Calculated properties

Formula  Space group  System  Theory  Remark  Result  expt.
Ba₂AlTaO₆  Fm3̄m, #225  -  DFT-PBEsol  -  density 7.681 g/cm³; mean distance to the nearest neighbour 2.139 Å; lattice constant a 7.939 Å; mean distance from the Al site to its 6 nearest neighbours 1.968 Å  -
ferroelectric NaNO₂  -  -  PBEsol+D3  -  energy of formation -1.1 eV per atom  formation enthalpy = -85.9 kcal/mol (298 K)
tetragonal BaTiO₃  -  -  DFT-PBEsol  -  mean electron mass 0.64 electron masses  electron mass = 6.5 m_e (n-type)
gray As  -  -1.2% uniaxial strain along [1-100]  PBE+D4  -  lowest optical phonon at the zone centre (negative if imaginary) 164.1 cm⁻¹  -
Ti2CuAl  Cmmm  -  DFT-PBEsol  -  volume 15 Å³ per atom  -
ordered PtIn₁.₂₅Ga₀.₇₅  P4̄3m, #215  -  DFT-PBEsol  -  energy of formation -0.5 eV per atom  -
ZrMg  P4/mmm, #123  on the lattice of PdMg  WC  -  density of states within about 0.2 eV of the Fermi level 0.571 states/eV per atom; mean Fermi velocity 4.396 10⁵ m/s; elastic constant C11 245.3 GPa; elastic constant C12 155.3 GPa; elastic constant C13 203.4 GPa; elastic constant C33 190.7 GPa  -
CdI2-type PtSe₂  -  +2% biaxial strain in the (0001) plane  DFT-r2SCAN  -  density of states within about 0.2 eV of the Fermi level 0.208 states/eV per atom  -
RhCu₃Al₈  C2, #5  -1.2% biaxial strain in the (001) plane  DFT (LDA)  -  volume 14 Å³ per atom  -
SnGe₇Si₄  P3m1, #156  -  PET-MAD-S 1.6 (machine-learned potential)  without LO-TO splitting  top optical phonon 397 cm⁻¹  -
NbMo₂ReS₈  -  freestanding sheet, +2% biaxial strain in its plane  DFT-PBEsol  -  ionization potential 5.6 eV  -
Co₃NiSi₄  R3, #146  -  CHGNet 0.3.0 (machine-learned potential)  -  volume 11 Å³ per atom  -
CdSnO₃  R32, #155  -  SevenNet-l3i5 (machine-learned potential)  -  shear modulus (Hill average) 42.61 GPa; Young's modulus (Hill average) 115.9 GPa; elastic constant C11 213.7 GPa; elastic constant C12 134.5 GPa; elastic constant C13 91.61 GPa; elastic constant C33 192.4 GPa  -
ZrS₂  Pca2₁, #29  +0.75% uniaxial strain along [100]  DFT-PBEsol  doubtful  static permittivity 26  unstrained ZrS2 (P-3m1): static permittivity = 34.5 (in the basal plane, infrared reflectivity)
PdInSn  P3m1, #156  -  PET-OMat-S (machine-learned potential)  without LO-TO splitting  top optical phonon 165 cm⁻¹  -
LuCuS₂  P3m1, #156  -  HSEsol  -  calculated band gap 2.3 eV  -